First-principles data

According to HSE, Li₄VO₄F (Cc, monoclinic) has a calculated bandgap energy of 5.73 eV.
At the r²SCAN level, Li₂CuHgCl₆ (P1, triclinic) shows a conduction-band density-of-states effective mass of 10 m0, an effective density of states for electrons at T = 300 K of 8.1e+20 cm⁻³, an energy separation to the next conduction band of the same spin of 1.67 eV, an effective mass of a hole (m*h) of 11 m0, a DOS effective mass m*_DOS (holes) of 8.3 m0 and a VB effective density of states at 300 K of 6e+20 cm⁻³.
At the r2SCAN+rVV10 level, Cs₂Sn₃Sb₂S₁₀ (P2₁/c, monoclinic) shows a ⟨q_Bader⟩(Cs) of 0.83 e, a ⟨q_Bader⟩(Sn) of 1.65 e, a ⟨q_Bader⟩(Sb) of 1.24 e and a ⟨q_Bader⟩(S) of -0.91 e.
At the r²SCAN level, Ti3Ni2Al3 (P-62m) shows a titanium electric field gradient (Vzz) of 2.77 ×10²¹ V/m², an EFG asymmetry (Ti) of 0.26, an absolute value of the nuclear quadrupole coupling constant of titanium of 16.5 MHz, a highest nuclear quadrupole resonance frequency of titanium of 3.52 MHz, a nickel electric field gradient (Vzz) of 2.37 ×10²¹ V/m² and an EFG asymmetry (Ni) of 0.00.
According to r²SCAN, YTi₂Pd₈ (C2/m, monoclinic) has an Im ε_inter at ħω = 3 eV of 20 and an Im ε_inter at ħω = 5 eV of 8.2.
According to HSE, Sr3Tm2UP6 (C2/m) (remark: 4f levels left out) has a calculated minimum vertical gap between the valence and conduction bands of 1.43 eV, a calculated Eg^SOC of 1.22 eV and a calculated minimum vertical band gap in the presence of SOC of 1.25 eV.
According to r2SCAN+U shifted to the HSE06 gap, CsRbMnF₅ (Pmmm, orthorhombic) has a long-wavelength refractive index of 1.46, an ε_inf of 2.13, an index of refraction at 589 nm of 1.47, an optical anisotropy Δn in the long-wavelength limit of 0.038, a refractive-index anisotropy at 589 nm of 0.040 and an Abbe number of 65.
At the r²SCAN level, CrSb₂F (I4/mmm, tetragonal) shows a mean Bader basin volume V_Bader of Cr of 13.3 Å³, a mean Bader basin volume V_Bader of Sb of 23.9 Å³ and a mean Bader basin volume V_Bader of F of 11.9 Å³.
According to r²SCAN, La3PdAg3 (Imm2) has an Im ε_inter at ħω = 0.5 eV of 68, an Im ε_inter at ħω = 0.75 eV of 49, an Im ε_inter at ħω = 1 eV of 37, an Im ε_inter at ħω = 1.25 eV of 27, an Im ε_inter at ħω = 1.5 eV of 18 and an Im ε_inter at ħω = 2 eV of 10.
According to r2SCAN+U, Mg2TaVO6 (R3) has a mean combined spin moment of each V atom and the polarization it induces of 2 Bohr magnetons.
According to r2SCAN+rVV10, C8H6N2O (P21/c) has a carbon 2p occupation number per atom of 2.7, a normalized first moment of the occupied C 2p projected density of states about the VBM of -4.51 eV, a hydrogen 1s occupation number per atom of 0.6, a normalized first moment of the occupied H 1s projected density of states about the VBM of -5.58 eV, an oxygen 2p occupation number per atom of 4.4 and a normalized first moment of the occupied O 2p projected density of states about the VBM of -4.90 eV.
According to r2SCAN+rVV10, RhBi₄ (P4/nbm, tetragonal) has an enthalpy of formation of -0.08 eV atom⁻¹.
According to r²SCAN, Mg2Rh3In3 (Immm) has a R at λ = 450 nm of 45 %, a R at λ = 550 nm of 48 %, a R at λ = 633 nm of 52 % and a R at λ = 650 nm of 52 %.
According to r2SCAN+rVV10, C9H12CuN2O7 (P-1) has a net spin moment of 0.03 μB/atom.
According to r2SCAN+U shifted to the HSE06 gap, Na₂VCl₄ (Cmmm, orthorhombic) has a refractive index for 589 nm light polarised parallel to the a-axis of 1.64, a RI at 589 nm (along b) of 1.66 and a RI at 589 nm (along c) of 1.67.
According to r²SCAN, La₂PtSi₂ (C2/m, monoclinic) has an optical dielectric constant (real part, 633 nm) of 4.3 and an Im(ε) at 633 nm of 18.